high-temperature clinoenstatite (MgSiO3) (C2/c) (uniaxial strain ∥ [001]: -1%) was studied in PBE, where its longest distance from Si to its first shell of neighbours equals 1.689 Å and its mean transverse strain equals 0.245 %. Within GFN1-xTB (tight binding), In2PAs (P-4m2) is found to have a volume of 27.2 Å³/atom. Ni6PtFe (P4/mmm) was studied in EAM (force field) (remark: without LO-TO splitting), where its highest zone-center phonon equals 308 cm-1. Li3Ag2CrF8 (R-3m) was studied in PBE+U, where its formation energy equals -2.56 eV/atom.